| Compound | Symmetry | Method | Modulus of rigidity [GPa] | Young's modulus [GPa] |
|---|---|---|---|---|
| tetragonal iron gallium silicide Fe5Ga2Si | I4/mmm | DFT-r2SCAN | 73 | 190 |
| cubic TiMn intermetallic | Pm-3m | DFT-r2SCAN | 53 | 133 |
| monoclinic yttrium tungsten oxide YWO4 | P2/c | DFT-r2SCAN | 70 | 185 |
| cubic copper titanium sulfide CuTi4S8 | F-43m | DFT-r2SCAN | 36 | 94 |
| hexagonal RbHfZr4O2N4 | P-6m2 | DFT-r2SCAN | 107 | 271 |
| triclinic AgAsSe2 | P-1 | DFT-PBEsol | 11 | 28 |
| orthorhombic IrSiTe | Pbca | r²SCAN+rVV10 | 102 | 249 |
| triclinic Sn2(AsO4)(PO4)(OH)2·2H2O | P1 | DFT-r2SCAN | 26 | 66 |
| monoclinic sodium niobium oxide Na3NbO4 | C2/m | DFT-r2SCAN | 50 | 122 |
| orthorhombic sodium niobium oxide NaNb2O4 | Pnnm | DFT-r2SCAN | 58 | 149 |
| monoclinic ScTiNb2C3N | P2_1/m | DFT-r2SCAN | 201 | 483 |
| rhombohedral lithium germanide Li3Ge | R-3m | DFT-r2SCAN | 31 | 71 |